1. SnWS4 (P2/m, #10), lattice parameters set to SnWSe4 values: LDA (VWN) (remark: doubtful) electronic DOS in a window of about ±0.2 eV centered on the Fermi energy 0.210 states/eV per atom
2. MgY4ScRu2 (R-3m, #166): PBEsol electronic DOS in a window of about ±0.2 eV centered on the Fermi energy 1.012 states/eV per atom